Within r²SCAN, an O atom (bonded to 2 In, 1 Ga and 1 Zn; 2.79 Å from the defect) at an O vacancy holding one H (charge -1; as H on metal; the missing O was bonded to 1 In, 2 Ga and 1 Zn; nearest metals Ga at 1.8 Å, Ga at 2.1 Å, In at 2.3 Å, Zn at 2.4 Å and In at 3.7 Å) in amorphous InGaZnO4 (remark: such values missed their lab check; a learned potential made the glass; metals trap two of the electrons, and in HSE06 such forms are almost never as stable as charge +1) is found to have a ¹⁷O quadrupolar coupling constant C_Q of 2.62 MHz and an asymmetry parameter of the nuclear quadrupole interaction of 0.27.